Simulation summary

r²SCAN run on tetragonal PrAgSb2 (#129) finished: volume = 26.0 Å³ per atom
GGA-PBEsol run on rhombohedral Sc4AgZn2In (#166), Mg dopant on a Zn site, 1 of 8 replaced finished: substitution energy = 0.54 eV
LDA run on beta-B3Si (remark: doubtful: it includes the strain energy of another functional's geometry) finished: formation energy = -0.03 eV per atom
GGA-PBEsol run on hexagonal LuH3, neutral H vacancy (next to 9 H and 3 Lu), 24 atoms/cell finished: largest spin moment on one atom = 0.053 μB
LDA run on naquite (FeSi) finished: computed gap between filled and empty levels = 0.127 eV
r²SCAN run on tetragonal Hf2TaSi2 (#127), (1 0 0) surface plane, slab thickness = 6.8 Å finished: density of states within about 0.2 eV of the Fermi level = 0.766 states/eV per atom
DD-RSH-CAM run on orthorhombic perovskite SrZrO3 (#62), Mo dopant on a Zr site, 12.5% Mo-doped finished: computed gap between filled and empty levels = 3.332 eV, net spin moment of the cell = 2 μB
TM run on cubic YPo (#225) finished: density of states within about 0.2 eV of the Fermi level = 0.697 states/eV per atom, mean Fermi velocity = 6.687 10⁵ m/s